Simulation summary

Compound & System & Method & Remark & Result \\
\hline
bare Ru(0001) & surface Ru atom (bonded to 9 Ru, and to O and C of the adsorbate; level with the adsorbate-free surface's top heavy atom; one of 2 alike) beside intact adsorbed CoCp(CO)2, coverage 0.99 per nm² & r2SCAN ΔSCF on r2SCAN+rVV10 geometries & its lab check passed, but had no case like this; at best metastable, as a reacted form is lower & Ru 3d5/2 binding energy (referenced to the Fermi level, calibrated to one measured line) 279.91 eV; EB(Ru 3d5/2) − EB(substrate Ru 3d5/2) -0.09 eV; initial-state term of ΔEB(Ru 3d5/2) relative to the substrate line -0.07 eV; screening component of the substrate-referenced ruthenium 3d5/2 binding-energy shift -0.02 eV \\
clean RuAl(110) & surface Ru atom (bonded to 6 Al and 4 Ru, and to Cl of the adsorbate; 0.1 Å above the adsorbate-free surface's top heavy atom; one of 4 alike) beside reacted Cl2 (split into 2 × Cl (on Al and Ru)), coverage 1.00 × 10¹⁴ cm⁻² & PBEsol ΔSCF on r2SCAN+rVV10 geometries & its lab check passed, but had no case like this; its calibration, in a metal, may not carry over; other products may be lower & Ru 3d5/2 binding energy (referenced to the Fermi level, calibrated to one measured line) 278.68 eV \\